- MoSSe, atomically thin sheet: DFT-PBE lattice constant a 3.249 Å, mean distance to the nearest neighbour 2.458 Å, height between the outermost atoms 3.232 Å, shortest distance from S to its first shell of neighbours 2.419 Å, longest distance from S to its first shell of neighbours 2.419 Å